Computed values

Task: estimate the r²SCAN+rVV10 result for the etch step (*O)3Si(OH) + HF(g) + H2O(g) → (*O)2SiF(OH) + *OH + H2O(g) (HF breaking the Si-O back bond, with H2O as the proton's relay) on SiO₂ (amorphous) with 2.1 × 10¹⁴ OSiMe3/cm² and 2.1 × 10¹⁴ OH/cm² (four-coordinate Si site, Si-O = 1.60/1.61/1.62/1.65 Å in the initial state, 1.61 Å bond dissociates, 1.45 nm² periodic cell) (remark: one patch of a glass that a learned potential made; one site of one small amorphous model).
Answer: newly formed Si–F bond distance in the product state 1.60 Å and newly formed O–H bond distance in the product state 0.96 Å